We ran r2SCAN+rVV10 shifted to the HSE06 gap on triclinic C12H11NO3S2 [P-1, triclinic] and found that its computed absorption onset relative to the band gap is 0.10 eV, its threshold energy for direct absorption of 10 per micrometer is 2.21 eV, its absorption coefficient at 589 nm from direct transitions is 7.6 per μm and its ideal solar cell efficiency η (thickness L = 0.5 μm, direct absorption) is 24.2 %.
When monoclinic In2Se3 [C2/m, monoclinic] is calculated with r2SCAN+rVV10 shifted to the HSE06 gap, the computed absorption onset relative to the band gap is 0.21 eV, the threshold energy for direct absorption of 10 per micrometer is 2.08 eV, the absorption coefficient at 589 nm from direct transitions is 10 per μm and the ideal solar cell efficiency η (thickness L = 0.5 μm, direct absorption) is 25.8 %.
We ran r2SCAN+U shifted to the HSE06 gap on CeZrMoO6 [P42nm] and found that its computed absorption onset relative to the band gap is 0.23 eV, its threshold energy for direct absorption of 10 per micrometer is 2.05 eV, its absorption coefficient at 589 nm from direct transitions is 16 per μm and its ideal solar cell efficiency η (thickness L = 0.5 μm, direct absorption) is 25.0 %.
We ran r2SCAN shifted to the HSE06 gap with spin–orbit coupling on tetragonal BiCs2Mg2Sb [P4mm, tetragonal] and found that its computed absorption onset relative to the band gap is 0.60 eV, its threshold energy for direct absorption of 10 per micrometer is 2.22 eV, its absorption coefficient at 589 nm from direct transitions is 6.5 per μm and its ideal solar cell efficiency η (thickness L = 0.5 μm, direct absorption) is 16.4 %.
We ran r2SCAN+rVV10 shifted to the HSE06 gap on Er4O3Br4 [Pmm2] (remark: 4f levels left out) and found that its computed absorption onset relative to the band gap is 0.57 eV, its threshold energy for direct absorption of 10 per micrometer is 2.42 eV, its absorption coefficient at 589 nm from direct transitions is 0.00 per μm and its ideal solar cell efficiency η (thickness L = 0.5 μm, direct absorption) is 12.9 %.
When BiIn2TaO8 [Cmmm] is calculated with r2SCAN shifted to the HSE06 gap, the computed absorption onset relative to the band gap is 0.58 eV, the threshold energy for direct absorption of 10 per micrometer is 3.08 eV, the absorption coefficient at 589 nm from direct transitions is 0.068 per μm and the ideal solar cell efficiency η (thickness L = 0.5 μm, direct absorption) is 12.5 %.
When HPC-Bi2O3 is calculated with r2SCAN shifted to the HSE06 gap, the computed absorption onset relative to the band gap is 0.27 eV, the threshold energy for direct absorption of 10 per micrometer is 3.58 eV, the absorption coefficient at 589 nm from direct transitions is 0.00 per μm and the ideal solar cell efficiency η (thickness L = 0.5 μm, direct absorption) is 7.2 %.
When orthorhombic CsPtRbS2 [Imm2, orthorhombic] is calculated with r2SCAN+rVV10 shifted to the HSE06 gap, the computed absorption onset relative to the band gap is 0.56 eV, the threshold energy for direct absorption of 10 per micrometer is 3.53 eV, the absorption coefficient at 589 nm from direct transitions is 0.00 per μm and the ideal solar cell efficiency η (thickness L = 0.5 μm, direct absorption) is 4.1 %.
We ran r2SCAN+rVV10 shifted to the HSE06 gap on monoclinic Br4SnYb [P2/m, monoclinic] and found that its computed absorption onset relative to the band gap is 0.09 eV, its threshold energy for direct absorption of 10 per micrometer is 3.00 eV, its absorption coefficient at 589 nm from direct transitions is 0.00 per μm and its ideal solar cell efficiency η (thickness L = 0.5 μm, direct absorption) is 16.5 %.
When orthorhombic S4Sc2Sn [Cmcm, orthorhombic] is calculated with r2SCAN shifted to the HSE06 gap, the computed absorption onset relative to the band gap is 0.69 eV, the threshold energy for direct absorption of 10 per micrometer is 2.88 eV, the absorption coefficient at 589 nm from direct transitions is 4.2 per μm and the ideal solar cell efficiency η (thickness L = 0.5 μm, direct absorption) is 13.9 %.
When orthorhombic Ca2N3Ta [Cmc2_1, orthorhombic] is calculated with r2SCAN shifted to the HSE06 gap, the computed absorption onset relative to the band gap is 0.08 eV, the threshold energy for direct absorption of 10 per micrometer is 3.13 eV, the absorption coefficient at 589 nm from direct transitions is 0.00 per μm and the ideal solar cell efficiency η (thickness L = 0.5 μm, direct absorption) is 15.4 %.
We ran r2SCAN+rVV10 shifted to the HSE06 gap on orthorhombic NaRbS3Ti [Cmcm, orthorhombic] and found that its computed absorption onset relative to the band gap is 0.20 eV, its threshold energy for direct absorption of 10 per micrometer is 2.69 eV, its absorption coefficient at 589 nm from direct transitions is 0.00 per μm and its ideal solar cell efficiency η (thickness L = 0.5 μm, direct absorption) is 12.3 %.